With r2SCAN+SOC, we obtain for Ge$_{2}$HfSi$_{6}$Ti$_{3}$ in C2 a DOS near E$_{F}$ (about ±0.4 eV) of 0.329 states/eV per atom. With MACE-MPA-0 (machine-learned potential), we obtain for AlCu$_{2}$ (0 0 1) in Cmcm (8.5 Å thick film) a γ$_{surf}$ of 1.14 J m-2. Calculations on a neutral interstitial B atom in Al$_{5}$Ge in Cmmm (Ge-rich limit, 36-atom supercell) with DFT (PBEsol) yield a formation energy of 0.91 eV. With DFT (r2SCAN), we obtain for a neutral vacant O site (site 1 of 7) in CrLiO$_{7}$P$_{2}$ in P2$_{1}$ (44 atoms/cell) a maximum host-atom displacement Δr$_{max}$ of 0.278 angstrom.